DFT results

AlBa3Ge3 (Imm2) by r2SCAN → volume-normalised absorption cross-section of a small spherical particle in water over 400–700 nm 12 μm²/μm³, volume-normalised absorption cross-section of a small spherical particle in water over 700–1350 nm 7.3 μm²/μm³
SrPd6As2 (P4/mmm) by r2SCAN → volume-normalised absorption cross-section of a small spherical particle in water over 400–700 nm 22 μm²/μm³, volume-normalised absorption cross-section of a small spherical particle in water over 700–1350 nm 5.7 μm²/μm³
Ga9Mg2Y (P4/mmm) by r2SCAN → volume-normalised absorption cross-section of a small spherical particle in water over 400–700 nm 6.0 μm²/μm³, volume-normalised absorption cross-section of a small spherical particle in water over 700–1350 nm 1.5 μm²/μm³
Bi4Ti3Ca (Fmmm) by r2SCAN → volume-normalised absorption cross-section of a small spherical particle in water over 400–700 nm 14 μm²/μm³, volume-normalised absorption cross-section of a small spherical particle in water over 700–1350 nm 3.6 μm²/μm³
La2NiSb4 (P-4m2) by r²SCAN+rVV10 → volume-normalised absorption cross-section of a small spherical particle in water over 400–700 nm 20 μm²/μm³, volume-normalised absorption cross-section of a small spherical particle in water over 700–1350 nm 5.4 μm²/μm³
Ir2HfIn (I4/mmm) by r2SCAN → volume-normalised absorption cross-section of a small spherical particle in water over 400–700 nm 13 μm²/μm³, volume-normalised absorption cross-section of a small spherical particle in water over 700–1350 nm 2.4 μm²/μm³
GaCuSrSi2 (I-4m2) by r2SCAN → volume-normalised absorption cross-section of a small spherical particle in water over 400–700 nm 10 μm²/μm³, volume-normalised absorption cross-section of a small spherical particle in water over 700–1350 nm 6.6 μm²/μm³
VNiAs2 (Pnma) by r2SCAN → volume-normalised absorption cross-section of a small spherical particle in water over 400–700 nm 10 μm²/μm³, volume-normalised absorption cross-section of a small spherical particle in water over 700–1350 nm 4.6 μm²/μm³
AgY (Pnma) by r2SCAN → volume-normalised absorption cross-section of a small spherical particle in water over 400–700 nm 26 μm²/μm³, volume-normalised absorption cross-section of a small spherical particle in water over 700–1350 nm 7.1 μm²/μm³
Al3Pd2IrSc3 (P-62m) by r2SCAN → volume-normalised absorption cross-section of a small spherical particle in water over 400–700 nm 19 μm²/μm³, volume-normalised absorption cross-section of a small spherical particle in water over 700–1350 nm 6.8 μm²/μm³
Mg2RuSn (P63/mmc) by r2SCAN → volume-normalised absorption cross-section of a small spherical particle in water over 400–700 nm 23 μm²/μm³, volume-normalised absorption cross-section of a small spherical particle in water over 700–1350 nm 7.7 μm²/μm³
ZnMnCr2 (P4mm) by r2SCAN → volume-normalised absorption cross-section of a small spherical particle in water over 400–700 nm 8.9 μm²/μm³, volume-normalised absorption cross-section of a small spherical particle in water over 700–1350 nm 4.6 μm²/μm³
AgSc2Y (Immm) by r2SCAN → volume-normalised absorption cross-section of a small spherical particle in water over 400–700 nm 25 μm²/μm³, volume-normalised absorption cross-section of a small spherical particle in water over 700–1350 nm 7.6 μm²/μm³
CuPtLa2 (P2_1/m) by r2SCAN → volume-normalised absorption cross-section of a small spherical particle in water over 400–700 nm 23 μm²/μm³, volume-normalised absorption cross-section of a small spherical particle in water over 700–1350 nm 6.6 μm²/μm³
CmPd3 (Pm-3m) by r2SCAN → volume-normalised absorption cross-section of a small spherical particle in water over 400–700 nm 7.9 μm²/μm³, volume-normalised absorption cross-section of a small spherical particle in water over 700–1350 nm 7.4 μm²/μm³
BiNi4La2Sb3 (P-4m2) by r2SCAN → volume-normalised absorption cross-section of a small spherical particle in water over 400–700 nm 17 μm²/μm³, volume-normalised absorption cross-section of a small spherical particle in water over 700–1350 nm 7.2 μm²/μm³
SnAu2 (I4/mmm) by r2SCAN → volume-normalised absorption cross-section of a small spherical particle in water over 400–700 nm 14 μm²/μm³, volume-normalised absorption cross-section of a small spherical particle in water over 700–1350 nm 3.0 μm²/μm³
RhPdPtSn (Pmmm) by r2SCAN → volume-normalised absorption cross-section of a small spherical particle in water over 400–700 nm 12 μm²/μm³, volume-normalised absorption cross-section of a small spherical particle in water over 700–1350 nm 3.0 μm²/μm³
La2CaSi6 (P6/mmm) by r2SCAN → volume-normalised absorption cross-section of a small spherical particle in water over 400–700 nm 21 μm²/μm³, volume-normalised absorption cross-section of a small spherical particle in water over 700–1350 nm 4.5 μm²/μm³
CuPtTa (P-6m2) by r2SCAN → volume-normalised absorption cross-section of a small spherical particle in water over 400–700 nm 9.2 μm²/μm³, volume-normalised absorption cross-section of a small spherical particle in water over 700–1350 nm 6.9 μm²/μm³
FeMnCr2N (P4/mmm) by r2SCAN → volume-normalised absorption cross-section of a small spherical particle in water over 400–700 nm 13 μm²/μm³, volume-normalised absorption cross-section of a small spherical particle in water over 700–1350 nm 5.3 μm²/μm³
SnCu3 (I4/mmm) by r2SCAN → volume-normalised absorption cross-section of a small spherical particle in water over 400–700 nm 21 μm²/μm³, volume-normalised absorption cross-section of a small spherical particle in water over 700–1350 nm 2.6 μm²/μm³
Ru5AuGa6 (Immm) by r2SCAN → volume-normalised absorption cross-section of a small spherical particle in water over 400–700 nm 14 μm²/μm³, volume-normalised absorption cross-section of a small spherical particle in water over 700–1350 nm 8.6 μm²/μm³
YMo2SiC (Cmcm) by r2SCAN → volume-normalised absorption cross-section of a small spherical particle in water over 400–700 nm 15 μm²/μm³, volume-normalised absorption cross-section of a small spherical particle in water over 700–1350 nm 4.5 μm²/μm³